DFT results

With DFT-PBEsol, we obtain for a substitutional sulfur impurity at the oxygen site in bixbyite In2O3 (neutral) a nearest-neighbor S–In distance of 2.35 Å, a S–In stretching force constant for the nearest In atom of 10.3 eV/Å², a S–In distance to the 2nd nearest In atom of 2.42 Å, a k_stretch(S–In) for the 2nd closest In atom to S of 7.8 eV/Å², a separation between sulfur and its 3rd closest neighbouring indium atom of 2.43 Å and a spring constant for stretching between sulfur and the 3rd closest indium atom of 7.3 eV/Å².